Simulation summary

WC predicts that ScAgSeTe (space group R3̄m, #166) (at 1 GPa) has a computed smallest direct gap of 1.173 eV.
r2SCAN meta-GGA predicts that AuSn₂ (space group R3̄m, #166) (applied [112̄0]–[0001] shear of +0.75%) (remark: without LO-TO splitting) has a highest zone-center phonon of 106 cm-1.
MACE-MPA-0 (machine-learned potential) gives Ag₂AlSn (space group P4/mmm, #123) a formation energy of 0.07 eV/atom.
PET-OMat-S (machine-learned potential) gives FeIrRh₃ (space group Cm, #8) (remark: not the ground state) a bulk modulus of 216 GPa.